Compound  Symmetry  System  experiment  Theory  Remark  Calculated smallest valence-to-conduction band gap at the same k-point [eV]
AlGa₂O₆Sc  R3  -  -  r²SCAN  -  4.420
Zn4SSe2Te  I-4  -  -  LDA  -  0.915
Cd3ZnSe4  Pm  at 8 GPa  -  HSE06@PBE  -  1.864
cuprite Cu₂O  -  +1.5% strain applied along the [111] axis  unstrained Cu2O (Pn-3m): band gap = 2.17 eV (300 K, direct)  PBE+U  -  0.781
ordered GaSe₀.₅S₀.₅  -  isolated sheet, under an in-plane biaxial strain of -1%  -  PBE+D3(BJ)  -  2.434
PbSe  P6₃/mmc  -  PbSe (rocksalt, Fm-3m): smallest direct gap = 0.29 eV (300 K)  GW (G0W0 from LDA)  -  1.413
SeZn  -  (001) biaxial strain, ε = +3.6%  unstrained SeZn (F-43m): band gap = 2.82 eV  GW (G0W0 from PBEsol)  -  1.976
AuBi₂CuS₄  Pm  -  -  PBE0  doubtful: the step to a band edge, which was taken from another method's bands, may not hold here  1.472
InScSe₃  P6₃/mmc  -  -  PBEsol  doubtful: the gap is so narrow that the bands may be crossed or inverted  0.111
Hf₂O₈SiTi  I-4m2  -1.2% strain applied along the [110] axis  -  HSE03  -  5.263
ordered WS₁.₅Se₀.₅  Pmm2  -  -  HSE06  -  1.772
CaTiS3  P4mm  -  -  PBEsol  doubtful: the gap is so narrow that the bands may be crossed or inverted  0.764
ordered AlTe₀.₅Se₀.₂₅S₀.₂₅  Pm  (100) biaxial strain, ε = -0.5%  -  PBE  -  1.589
GeN₂OSi  Cm  (001) biaxial strain, ε = -3.6%  -  GW (G0W0 from PBEsol)  -  6.733
GeHf₂O₆  Immm  -  -  PBEsol  -  1.104
CsRbCl2  P-3m1  +2% biaxial strain in the (0001) plane  -  PBE0  -  6.946